First-principles data

Na<sub>3</sub>Sc<sub>2</sub>B<sub>3</sub>O<sub>9</sub> [R-3c]
functional: DFT (r2SCAN)
electron mass (in the ab plane): 0.64 m_e
electron mass (along c): 0.61 m_e

AuSe<sub>2</sub>O<sub>5</sub> [C2/c]
functional: r2SCAN+rVV10
electron mass (at 4° from the normal to the ab plane): 1.6 m_e
electron mass (at 4° from a): 3.9 m_e
electron mass (along b): 8.9 m_e

TlLiI<sub>4</sub> [I-4]
functional: r2SCAN+rVV10
electron mass (in the ab plane): 0.74 m_e
electron mass (along c): 1.3 m_e

HfTe<sub>2</sub>S<sub>6</sub> [C2/m]
functional: r2SCAN+rVV10
electron mass (along b): 0.24 m_e
electron mass (at 13° from the normal to the ab plane): 0.38 m_e
electron mass (at 13° from a): 5.7 m_e

Pu<sub>3</sub>PaCs<sub>3</sub>Se<sub>8</sub> [R-3m]
functional: r2SCAN+rVV10
electron mass (in the ab plane): 31 m_e

Rb<sub>2</sub>PF<sub>6</sub>Cl [C2/m]
functional: DFT (r2SCAN)
electron mass (at 2° from a): 0.52 m_e
electron mass (across that direction): 0.54 m_e

VMgF<sub>5</sub> [C2/c]
functional: r2SCAN+U
electron mass (along a): 19 m_e
electron mass (along b): 23 m_e

PaLiCsSe<sub>3</sub> [Cmcm]
functional: r2SCAN+rVV10
electron mass (along a): 3.7 m_e
electron mass (along c): 12 m_e
electron mass (along b): 36 m_e

C<sub>10</sub>H<sub>7</sub>BrN<sub>2</sub> [P2<sub>1</sub>/c]
functional: r2SCAN+rVV10
electron mass (along b): 2.8 m_e
electron mass (at 20° from [10−1]): 3.0 m_e
electron mass (at 9° from [101]): 3.3 m_e

La<sub>2</sub>S<sub>3</sub> (lanthanum sulfide) [R-3c]
functional: r2SCAN+rVV10
electron mass (in the ab plane): 1.4 m_e
electron mass (along c): 2.1 m_e

GaTeF [Pnnm]
functional: r2SCAN+rVV10
electron mass (along c): 0.18 m_e
electron mass (along a): 0.81 m_e
electron mass (along b): 2.4 m_e

Ba2CaCuNi2F14 [Cc]
functional: r2SCAN+U
electron mass (along b): 9.5 m_e

Au<sub>2</sub>RbCsSe<sub>2</sub> [Amm2]
functional: r2SCAN+rVV10
electron mass (along a): 0.29 m_e
electron mass (along c): 0.35 m_e
electron mass (along b): 1.2 m_e

Tl<sub>3</sub>BrCl<sub>2</sub> [Immm]
functional: r2SCAN+rVV10
electron mass (along c): 0.34 m_e
electron mass (along a): 0.34 m_e
electron mass (along b): 0.35 m_e

SnIrSe [P21/c]
functional: DFT (r2SCAN)
electron mass (at 18° from a): 1.7 m_e
electron mass (at 18° from the normal to the ab plane): 2.3 m_e
electron mass (along b): 2.3 m_e

CuNaH<sub>3</sub> [P-1]
functional: DFT (r2SCAN)
electron mass (at 21° from a): 0.30 m_e
electron mass (at 17° from the normal to the ab plane): 0.81 m_e
electron mass (at 14° from b): 1.0 m_e